With DFT-r2SCAN, we obtain for Hf on Si's site in β-Si3N4 (P63/m) (charge 0, atom: N with 2 Si at 1.71 Å and 1 Hf at 2.00 Å, 2.0 Å from the defect) a Bader charge of N (ground state) of -2.12 e and a change in the Bader charge of N (from the perfect crystal) of 0.19 e.
Calculations on a native N interstitial paired with a native N interstitial (Nᵢ–Nᵢ) in wurtzite AlN (P6₃mc) (charge 0, atom: N with 2 N at 1.26 to 1.39 Å and 2 Al at 1.81 to 2.28 Å, part of the defect) with DFT-r2SCAN yield a Bader charge of N (ground state) of -0.58 e and a change in the Bader charge of N (from the perfect crystal) of 1.82 e.
With r2SCAN on r2SCAN+rVV10 geometries, we obtain for an N atom (in C12H29HfN3; bonded to 2 C and Hf; N-C 1.38 to 1.46 Å, N-Hf 2.10 Å) of the adsorbed product of the step O-Hf(NEt2)3* + H → O-Hf(NEt2)2(NEtCHMe)* + H2 (earlier: Hf(NEt2)4 binds at O-H and loses NEt2 as HNEt2) on OH-terminated α-cristobalite SiO₂(101) bearing 4.9 single Si–OH groups per square nanometer (adsorption density 0.61 nm⁻²) (remark: the product may have lower forms) a Bader charge of N (ground state) of -1.32 e, a Bader charge of N (with the core hole, counting its charge) of -1.21 e, a local spin moment of N (ground state) of 0.11 μB, a local spin moment of N (with the core hole) of 0.07 μB and an adsorbate's gain of Bader electrons with the core hole (which overstates the charge transfer) of 0.14.
Calculations on an N atom (bonded to 3 H, and to Ru of the surface) of intact adsorbed NH3 on bare Ru(0001) slab (adsorption density 0.99 nm⁻²) with r2SCAN on r2SCAN+rVV10 geometries yield a Bader charge of N (ground state) of -1.22 e, a Bader charge of N (with the core hole, counting its charge) of -1.40 e and an adsorbate's gain of Bader electrons with the core hole (which overstates the charge transfer) of 0.50.